Simulation summary

compound & space group & system & functional & remark & result & expt. \\
\hline
epsilon-HFeO$_2$ & - & (100) slab, 8.3 Å thick film & DFT-r2SCAN & doubtful: two programs disagree under PBEsol & surface energy 1.1 J/m2 & HFeO2 (lepidocrocite (γ), Cmcm): mean surface energy 0.62 J/m² (surface enthalpy, unhydrated surface) \\
orthorhombic Ca$_3$RhCu & No. 59 & (001) slab, 19.4 Å thick film & PET-OMat-S (machine-learned potential) & - & surface energy 0.5 J/m2 & - \\
AgAu3Sn & C2/c & (110) surface, 9.1 Å film & DFT (LDA) & - & density of states within about 0.2 eV of the Fermi level 0.262 states/eV per atom & - \\
trigonal Ti$_5$Cu$_3$Al$_2$ & No. 156 & neutral Ti vacancy ($\mathrm{V_{Ti}}$) (site 2 of 5), 40-atom host supercell & DFT-PBEsol & - & density of states within about 0.4 eV of the Fermi level 0.832 states/eV per atom & - \\